DFT results

Formula  Symmetry  Method  Result
Ca2MnSb2  Cmc21  r2SCAN+rVV10  elastic constant (C11) 91.9 GPa; elastic constant (C12) 37.2 GPa; elastic constant (C13) 30.7 GPa; elastic constant (C22) 71.5 GPa; elastic constant (C23) 26.3 GPa; elastic constant (C33) 38.6 GPa
Ca2Rh3P3 (calcium rhodium phosphide)  Immm  DFT (r2SCAN)  theoretical band gap 0.0 eV
TiMoB4 (titanium molybdenum boride)  Immm  DFT (r2SCAN)  unscreened plasma energy of free electrons 6.34 eV; least unscreened plasma energy over polarisations 5.62 eV; lowest plasmon 23.69 eV; plasmonic quality −ε1/ε2 at 633 nm 0.72; sunlight absorbed by an opaque piece 31 %; daylight through a 10 nm film 25 %
Sr3LaV3O12 (strontium lanthanum vanadium oxide)  Cm  DFT (r2SCAN)  electrons per atom (filled shells, O 2p) 4.9; band centre from the valence band top (filled shells, O 2p) -1.81 eV